First-principles data

trigonal Se in P3$_1$21 by r2SCAN+rVV10 => hole mass (in the ab plane) 0.61 m_e, hole mass (along c) 0.24 m_e [lab value: hole mass = 1.4 m_e (trigonal, density-of-states)]
triclinic V$_2$OF$_5$ in P1 by r2SCAN+U => shear modulus 42.6 GPa, Young's modulus 85.6 GPa, Poisson ratio 0.01, density 3.53 g/cm³, hydrostatic bulk modulus 22.6 GPa, universal anisotropy index 3.4
tetragonal Sc$_5$Rh$_2$Pt in I4/mcm by DFT (r2SCAN) => permittivity at 633 nm (ε1) -0.91, permittivity at 633 nm (ε2) 19
triclinic Sr$_2$Ru$_7$O$_{18}$ in P$\bar{1}$ by DFT (r2SCAN) => elastic constant (C45) 4.2 GPa, elastic constant (C46) -4.1 GPa, elastic constant (C56) 11.2 GPa
Ag14AuBi in Amm2 by DFT (r2SCAN) => electrons per atom (filled shells, Bi 6p) 3.7, band centre from the Fermi level (filled shells, Bi 6p) -3.81 eV
KNaPuBr6 in P-31c by r2SCAN+rVV10 => energy above hull 20 meV/atom, cohesive energy 3.35 eV/atom, density 4.11 g/cm³, formation energy with spin-orbit coupling -1.737 eV/atom
tetragonal Tl$_2$CeO$_2$F$_2$ in I4/mmm by DFT (r2SCAN) => distance to the next valence band 0.00 eV
Mg2MnSe3 in Imm2 by r2SCAN+rVV10 => bulk modulus 52 GPa
RbK2CrO4 in Fmm2 by r2SCAN+U => volume 18.3 Å³ per atom
orthorhombic Cs$_2$HgGaI$_3$ in Immm by r2SCAN+rVV10 => electrons per atom (filled shells, Ga 4p) 2.0, electrons per atom (filled shells, I 5p) 5.6, band centre from the Fermi level (filled shells, I 5p) -2.95 eV
cubic Sr$_2$MgSbO$_6$ in Fm$\bar{3}$m by DFT (r2SCAN) => field gradient Vzz (Sr) 0.00 ×10²¹ V/m², field gradient Vzz (Mg) 0.00 ×10²¹ V/m², field gradient Vzz (Sb) 0.00 ×10²¹ V/m², field gradient Vzz (O) 4.19 ×10²¹ V/m², field gradient's asymmetry (O) 0.00, quadrupole coupling size (O) 2.59 MHz
orthorhombic CaZnBr$_4$ in Cmcm by r2SCAN+SOC => valence spin splitting 0.00 meV, valence spin splitting coefficient α 0.00 eV Å, conduction spin splitting 0.00 meV, conduction spin splitting coefficient α 0.00 eV Å
orthorhombic Ca$_3$SnSe$_4$ in Cmmm by r2SCAN+rVV10 => elastic constant (C11) 98.5 GPa, elastic constant (C12) 18.5 GPa, elastic constant (C13) 46.8 GPa, elastic constant (C22) 126 GPa, elastic constant (C23) 18.1 GPa, elastic constant (C33) 95.5 GPa
rhombohedral SrSnO$_3$ in R$\bar{3}$c by DFT (r2SCAN) => mean Bader charge (Sr) 1.63 e, mean Bader charge (Sn) 2.59 e, mean Bader charge (O) -1.41 e
orthorhombic Sc$_4$InSnN in Cmcm by DFT (r2SCAN) => colour CIELAB (L*) 73, colour CIELAB (a*) 1, colour CIELAB (b*) 3, colour CIELAB (C*) 3
monoclinic Sr$_3$Pt$_2$Bi$_4$ in C2/m by r2SCAN+rVV10 => states at the Fermi level 0.32 per eV per atom
tetragonal Ca$_2$InSn$_2$ in P4/mbm by DFT (r2SCAN) => interband ε2 (3 eV) 12, interband ε2 (5 eV) 6.5
rhombohedral PdTe in R3m by hybrid DFT (HSE06) => computed band gap 0.00 eV [lab value: PdTe (NiAs type, P63/mmc): band gap = 0 eV (a metal, no gap)]
tetragonal Sc$_2$MgPd$_4$In in P4/mmm by DFT (r2SCAN) => wavelength (dip in reflectance) 400 nm, reflectance (dip in reflectance) 34 %
tetragonal CaMg$_3$Rh$_4$ in P4/mmm by DFT (r2SCAN) => mean interband ε2 from 800 to 2500 nm 26
hexagonal MgMoN$_2$ in P6$_3$/mmc by DFT (r2SCAN) => shear modulus 202 GPa, Young's modulus 483 GPa, Poisson ratio 0.20, density 6.38 g/cm³, hydrostatic bulk modulus 263 GPa, universal anisotropy index 0.08
tetragonal ZrFeSi in P4/nmm by DFT (r2SCAN) => formation energy -0.70 eV per atom
orthorhombic Pd$_2$In$_2$Sn in Pmmn by DFT (r2SCAN) => permittivity at 633 nm (ε1) -9.8, permittivity at 633 nm (ε2) 20
cubic LaAgZnIn in F$\bar{4}$3m by DFT (r2SCAN) => states at the Fermi level 0.40 per eV per atom
tetragonal YMg$_3$Ag$_4$ in P4/mmm by DFT (r2SCAN) => formation energy -0.21 eV per atom
Ag4Al7 in P1 by DFT (r2SCAN) (remark: metallic, and in good metals electrons carry most of the heat) => bulk over shear modulus 3.07, longitudinal sound speed 4.95 km/s, transverse sound speed 2.36 km/s, mean sound speed 2.66 km/s, Debye temperature 311 K, minimum lattice thermal conductivity 0.83 W/(m K)
monoclinic BaBi$_2$F$_8$ in C2/m by DFT (r2SCAN) => nearest neighbours (Bi–F) 2.32 Å, nearest neighbours (Ba–F) 2.71 Å
tetragonal CeIr$_2$Ge$_2$ in P4/nmm by DFT (r2SCAN) => bulk modulus 159 GPa
cubic Y$_4$NiGa$_{12}$ in Im$\bar{3}$m by DFT (r2SCAN) => interband ε2 (3 eV) 16, interband ε2 (5 eV) 7.5
Ca4O3(OH)2 in P-3m1 by r2SCAN+SOC => r2SCAN gap with the coupling 4.64 eV
rhombohedral Sc$_2$RhZn$_3$ in R$\bar{3}$m by DFT (r2SCAN) => shear modulus 53.2 GPa, Young's modulus 139 GPa, Poisson ratio 0.30, density 6.63 g/cm³, hydrostatic bulk modulus 116 GPa, universal anisotropy index 0.43
triclinic CuMg$_2$TeO$_6$ in P1 by r2SCAN+U => electrons per atom (filled shells, O 2p) 5.2, band centre from the valence band top (filled shells, O 2p) -2.51 eV